Computed values

Compound & Case & Functional & Remark & Initial-state O 1s binding-energy shift (relative to its element's mean in the defect-free film) [eV] & Initial-state O 1s binding-energy shift (relative to the same atom without the defect) [eV] \\
\hline
amorphous InGaZnO4 (cooled at 3 K/ps) & O atom (bonded to 1 In, 1 Ga and 1 Zn; 3.24 Å from the defect) at an O vacancy holding one H (charge +1; as H on metal; the missing O was bonded to 1 In, 1 Ga and 1 Zn; nearest metals Ga at 1.9 Å, Zn at 1.9 Å, In at 2.2 Å, Ga at 3.5 Å and Ga at 3.5 Å) & DFT-r2SCAN & not checked against measurements; a learned potential made the glass; without the cell's charged background, about 0.2 eV higher per unit of positive charge; with the core hole its sign may differ & -0.25 & 0.23 \\